First-principles data

With DFT-r2SCAN, we obtain for La4Pt5Au2 (P2/m) a real part ε1 of the complex permittivity for 633 nm light of 1.6 and an ε2 at 633 nm of 10. With DFT-r2SCAN, we obtain for Hf2Rh3In2 (No. 166) a real part ε1 of the complex permittivity for 633 nm light of 9.5 and an ε2 at 633 nm of 18. Calculations on HfZrNi4Al2 (P-6m2) with DFT-r2SCAN yield a real part ε1 of the complex permittivity for 633 nm light of 5.6 and an ε2 at 633 nm of 13. Calculations on La4Ni3C5 (No. 12) with DFT-r2SCAN yield a real part ε1 of the complex permittivity for 633 nm light of 0.37 and an ε2 at 633 nm of 14. With DFT-r2SCAN, we obtain for Ca2Pt7CuP3 (No. 119) a real part ε1 of the complex permittivity for 633 nm light of -5.2 and an ε2 at 633 nm of 21. Calculations on Sc6BiSb2Te3 (No. 12) with r2SCAN+rVV10 yield a real part ε1 of the complex permittivity for 633 nm light of 7.0 and an ε2 at 633 nm of 8.8. Calculations on ZrPd6Ag (No. 123) with DFT-r2SCAN yield a real part ε1 of the complex permittivity for 633 nm light of 8.7 and an ε2 at 633 nm of 27. With DFT-r2SCAN, we obtain for Sc4Zn3Si (No. 166) a real part ε1 of the complex permittivity for 633 nm light of 2.5 and an ε2 at 633 nm of 21.